compound & symmetry & method & calculated lowest direct G₀W₀ quasiparticle gap including SOC [eV] & calculated G₀W₀+SOC gap difference E$_g$(direct) − E$_g$(fundamental) [eV] \\
\hline
Al$_2$SiTe & I$\bar{4}$2d & G₀W₀@r²SCAN (with r²SCAN's spin-orbit coupling added) & 1.66 & 0.00 \\
In$_2$Ga$_4$O$_9$ & P$\bar{3}$c1 & G₀W₀@r²SCAN (with r²SCAN's spin-orbit coupling added) & 4.24 & 0.09 \\
KNa$_2$BN$_2$ & I4/mmm & G₀W₀@r²SCAN & 4.63 & 0.39 \\
Pb$_3$GeI$_8$ & R$\bar{3}$m & G₀W₀@r²SCAN (with r²SCAN's spin-orbit coupling added) & 2.62 & 0.00 \\